compound, system, method, remark, transition level below conduction band (+1/0) [eV], transition level below conduction band (0/-1) [eV], transition level above valence band (+1/-1) [eV], transition level above valence band (+1/0) [eV], transition level above valence band (0/-1) [eV]
O-site N dopant in amorphous InGaZnO (In/Ga/Zn = 1/2/1), "at an O site originally bonded to Ga at 1.84 Å, Ga at 1.93 Å, In at 2.10 Å, Zn at 2.30 Å", HSE06 (relaxed in HSE06), "a learned potential made the glass; not checked against measurements, and a related check on crystals missed; one site in one model", 0.50, 1.68, 1.65, 2.23, 1.06